Simulation summary

## MgBr2·9H2O in C2/c
r2SCAN+rVV10 results
main component Vzz of the EFG tensor at Mg: 0.92 ×10²¹ V/m²
Mg quadrupolar asymmetry parameter ηQ: 0.14
magnitude of CQ(Mg): 4.44 MHz
highest-frequency Mg NQR line: 1.33 MHz
main component Vzz of the EFG tensor at Br: 4.71 ×10²¹ V/m²
Br quadrupolar asymmetry parameter ηQ: 0.49

## LaRhTeO6 in P-31c, No. 163
DFT-r2SCAN results
main component Vzz of the EFG tensor at Te: 5.19 ×10²¹ V/m²
Te quadrupolar asymmetry parameter ηQ: 0.00
main component Vzz of the EFG tensor at O: -10.5 ×10²¹ V/m²
O quadrupolar asymmetry parameter ηQ: 0.80
magnitude of CQ(O): 6.48 MHz
highest-frequency O NQR line: 1.77 MHz

## V6CoPd in Pm-3
DFT-r2SCAN results
main component Vzz of the EFG tensor at V: 2.56 ×10²¹ V/m²
V quadrupolar asymmetry parameter ηQ: 0.16
magnitude of CQ(V): 3.22 MHz
highest-frequency V NQR line: 0.689 MHz
main component Vzz of the EFG tensor at Co: 0.00 ×10²¹ V/m²
main component Vzz of the EFG tensor at Pd: 0.00 ×10²¹ V/m²

## MnVF5·2H2O in Imma
r2SCAN+U results
main component Vzz of the EFG tensor at Mn: -2.92 ×10²¹ V/m²
Mn quadrupolar asymmetry parameter ηQ: 0.70
magnitude of CQ(Mn): 23.3 MHz
highest-frequency Mn NQR line: 6.48 MHz
main component Vzz of the EFG tensor at V: -9.42 ×10²¹ V/m²
V quadrupolar asymmetry parameter ηQ: 0.07

## LiCu2F5 in Cmcm, No. 63
r2SCAN+U results
main component Vzz of the EFG tensor at Li: 0.117 ×10²¹ V/m²
Li quadrupolar asymmetry parameter ηQ: 0.07
magnitude of CQ(Li): 0.113 MHz
highest-frequency Li NQR line: 0.056 MHz
main component Vzz of the EFG tensor at Cu: -23.6 ×10²¹ V/m²
Cu quadrupolar asymmetry parameter ηQ: 0.58

## CsHgCl2 in I4/mmm, No. 139
r2SCAN+rVV10 results
main component Vzz of the EFG tensor at Cs: -4.20 ×10²¹ V/m²
Cs quadrupolar asymmetry parameter ηQ: 0.65
magnitude of CQ(Cs): 0.349 MHz
highest-frequency Cs NQR line: 0.071 MHz
main component Vzz of the EFG tensor at Cl: 12.3 ×10²¹ V/m²
Cl quadrupolar asymmetry parameter ηQ: 0.14

## LaYRh4Sn2 in P-6m2
DFT-r2SCAN results
main component Vzz of the EFG tensor at Sn: 14.5 ×10²¹ V/m²
Sn quadrupolar asymmetry parameter ηQ: 0.00

## Hf8C4N in R-3m, No. 166
DFT-r2SCAN results
main component Vzz of the EFG tensor at N: -0.69 ×10²¹ V/m²
N quadrupolar asymmetry parameter ηQ: 0.00
magnitude of CQ(N): 0.340 MHz
highest-frequency N NQR line: 0.255 MHz

## KNd(SO4)2 in P-1, No. 2
DFT-r2SCAN results
main component Vzz of the EFG tensor at K: 2.04 ×10²¹ V/m²
K quadrupolar asymmetry parameter ηQ: 0.48
magnitude of CQ(K): 2.98 MHz
highest-frequency K NQR line: 1.54 MHz

## YMnC2 in Amm2, No. 38
DFT-r2SCAN results
main component Vzz of the EFG tensor at Y: -0.17 ×10²¹ V/m²
Y quadrupolar asymmetry parameter ηQ: 0.32
main component Vzz of the EFG tensor at Mn: 9.74 ×10²¹ V/m²
Mn quadrupolar asymmetry parameter ηQ: 0.60
magnitude of CQ(Mn): 77.7 MHz
highest-frequency Mn NQR line: 22.0 MHz

## Ba6AsTe2I3 in C2/m, No. 12
r2SCAN+rVV10 results
main component Vzz of the EFG tensor at As: 1.96 ×10²¹ V/m²
As quadrupolar asymmetry parameter ηQ: 0.19
magnitude of CQ(As): 14.7 MHz
highest-frequency As NQR line: 7.41 MHz
main component Vzz of the EFG tensor at Te: 2.53 ×10²¹ V/m²
Te quadrupolar asymmetry parameter ηQ: 0.01

## Fr2NaPuCl6 in Fm-3m, No. 225
r2SCAN+U results
main component Vzz of the EFG tensor at Fr: 0.078 ×10²¹ V/m²
Fr quadrupolar asymmetry parameter ηQ: 0.00
main component Vzz of the EFG tensor at Na: -0.079 ×10²¹ V/m²
Na quadrupolar asymmetry parameter ηQ: 0.00
magnitude of CQ(Na): 0.198 MHz
highest-frequency Na NQR line: 0.099 MHz

## YZrCu in Cmcm, No. 63
DFT-r2SCAN results
main component Vzz of the EFG tensor at Cu: 5.86 ×10²¹ V/m²
Cu quadrupolar asymmetry parameter ηQ: 0.25
magnitude of CQ(Cu): 31.2 MHz
highest-frequency Cu NQR line: 15.7 MHz

## CsSrHoCl6 in P312, No. 149
r2SCAN+rVV10 results
main component Vzz of the EFG tensor at Cs: -0.44 ×10²¹ V/m²
Cs quadrupolar asymmetry parameter ηQ: 0.00
magnitude of CQ(Cs): 0.037 MHz
highest-frequency Cs NQR line: 0.008 MHz
main component Vzz of the EFG tensor at Sr: 1.95 ×10²¹ V/m²
Sr quadrupolar asymmetry parameter ηQ: 0.00

## AgPtF5 in C2/c
DFT-r2SCAN results
main component Vzz of the EFG tensor at Ag: -2.10 ×10²¹ V/m²
Ag quadrupolar asymmetry parameter ηQ: 0.20

## KNaPuCl6 in P-31c, No. 163
r2SCAN+U results
main component Vzz of the EFG tensor at K: -0.098 ×10²¹ V/m²
K quadrupolar asymmetry parameter ηQ: 0.86
magnitude of CQ(K): 0.142 MHz
highest-frequency K NQR line: 0.080 MHz
main component Vzz of the EFG tensor at Na: 0.184 ×10²¹ V/m²
Na quadrupolar asymmetry parameter ηQ: 0.53

## Fe2O(BO3) in P21/c
r2SCAN+U results
main component Vzz of the EFG tensor at B: 2.78 ×10²¹ V/m²
B quadrupolar asymmetry parameter ηQ: 0.23
magnitude of CQ(B): 2.72 MHz
highest-frequency B NQR line: 1.37 MHz

## PrPdZn in P-62m, No. 189
DFT-r2SCAN results
main component Vzz of the EFG tensor at Zn: 1.62 ×10²¹ V/m²
Zn quadrupolar asymmetry parameter ηQ: 0.46
magnitude of CQ(Zn): 4.78 MHz
highest-frequency Zn NQR line: 1.38 MHz

## Li4VN3 in Ibca
DFT-r2SCAN results
main component Vzz of the EFG tensor at V: 2.71 ×10²¹ V/m²
V quadrupolar asymmetry parameter ηQ: 0.14
magnitude of CQ(V): 3.41 MHz
highest-frequency V NQR line: 0.729 MHz

## CaHf4(PO4)6 in R-3, No. 148
DFT-r2SCAN results
main component Vzz of the EFG tensor at Ca: -4.57 ×10²¹ V/m²
Ca quadrupolar asymmetry parameter ηQ: 0.00
magnitude of CQ(Ca): 4.51 MHz
highest-frequency Ca NQR line: 0.967 MHz
main component Vzz of the EFG tensor at P: -1.13 ×10²¹ V/m²
P quadrupolar asymmetry parameter ηQ: 0.75

## K2NaOCl in Amm2, No. 38
r2SCAN+rVV10 results
main component Vzz of the EFG tensor at Cl: -1.40 ×10²¹ V/m²
Cl quadrupolar asymmetry parameter ηQ: 0.00
magnitude of CQ(Cl): 2.76 MHz
highest-frequency Cl NQR line: 1.38 MHz

## KPbBeBr5 in C2/c
r2SCAN+rVV10 results
main component Vzz of the EFG tensor at Be: -0.03 ×10²¹ V/m²
Be quadrupolar asymmetry parameter ηQ: 0.56
magnitude of CQ(Be): 0.038 MHz
highest-frequency Be NQR line: 0.020 MHz

## Sc4MgZn in P4/mmm, No. 123
DFT-r2SCAN results
main component Vzz of the EFG tensor at Mg: -0.45 ×10²¹ V/m²
Mg quadrupolar asymmetry parameter ηQ: 0.00
magnitude of CQ(Mg): 2.14 MHz
highest-frequency Mg NQR line: 0.643 MHz
main component Vzz of the EFG tensor at Zn: -0.98 ×10²¹ V/m²
Zn quadrupolar asymmetry parameter ηQ: 0.00

## Y2CuGa3 in Fmmm, No. 69
DFT-r2SCAN results
main component Vzz of the EFG tensor at Cu: 5.39 ×10²¹ V/m²
Cu quadrupolar asymmetry parameter ηQ: 0.04
magnitude of CQ(Cu): 28.7 MHz
highest-frequency Cu NQR line: 14.3 MHz